DFT results

- monoclinic Ti3Nb2C4 in C2/m: PET-OMat-S (machine-learned potential) shear modulus (Hill average) 130.4 GPa, Young's modulus (Hill average) 323.1 GPa, Poisson's ratio (Hill average) 0.239, longitudinal speed of sound in a polycrystal 8.005 km/s, transverse speed of sound in a polycrystal 4.690 km/s, elastic Debye temperature 681.1 K
- monoclinic Sc4GeTe4(110) surface in C2/m, 3.8 Å film: r²SCAN ionization potential 4.80 eV
- monoclinic CaOCl in C2/m, 2D form, 1 layer: rVV10 calculated band gap 2.64 eV
- tetragonal Ca3PClBr2 in P4/mmm: PBEsol+D3(BJ) shear modulus (Hill average) 28.88 GPa, Young's modulus (Hill average) 71.10 GPa, elastic constant C11 112.8 GPa, elastic constant C12 11.99 GPa, elastic constant C13 10.00 GPa, elastic constant C33 107.2 GPa
- tetragonal Hf4MoGe3 in I4/mcm: PBEsol lowest optical phonon at the zone centre (negative if imaginary) 76.69 cm⁻¹
- orthorhombic MoW2ZrS6Te2 in Imm2: HSE06+D3(BJ) (remark: doubtful: it includes the strain energy of another functional's geometry) formation energy -0.87 eV per atom
- monoclinic ordered Ge3.5Si1.5C2 in Cm, neutral V_Ge defect (site 3 of 7), 42-atom cell: GFN1-xTB (tight binding) density of states within about 0.4 eV of the Fermi level 0.209 states/eV per atom
- hexagonal YPtPdIn in P6_3mc, neutral V_Pt defect, 32-atom cell, from the pure elements: optB88-vdW (remark: doubtful: it includes the strain energy of another functional's geometry) formation energy 1.99 eV
- ScFeSi in P4/nmm: r²SCAN (remark: without LO-TO splitting) highest zone-center phonon frequency 409 cm⁻¹
- orthorhombic Nb5Al(010) surface in Cmmm, 13.6 Å film: r²SCAN mean distance to the nearest neighbour 2.781 Å, distance between the film's outermost nuclei 11.24 Å, shortest distance between two atoms 2.714 Å
- TaSiC2 in P-4m2: r2SCAN+SOC density of states within about 0.4 eV of the Fermi level 0.254 states/eV per atom
- rhombohedral InSbTe2(11-20) surface in R3m, 10.7 Å film: r²SCAN surface energy 0.23 J/m²
- monoclinic LiSc2RuO6 in P2_1/c, Ca_Sc defect, 1 in 8: PBEsol (remark: not the ground state) substitution energy 2.42 eV
- NiAs-type AlP, Mg_Al defect, 1 in 18: OFR2 density of states within about 0.4 eV of the Fermi level 0.255 states/eV per atom
- rhombohedral GdCuO2(11-20) surface in R-3m, 3.6 Å film: PBEsol mean distance to the nearest neighbour 1.866 Å, distance between the film's outermost nuclei 1.822 Å, shortest distance between two atoms 1.777 Å
- trigonal Au3In3BiSb2(11-20) surface in P3m1, 6.9 Å film: HSE06 (remark: doubtful: it includes the strain energy of another functional's geometry) surface energy 0.36 J/m²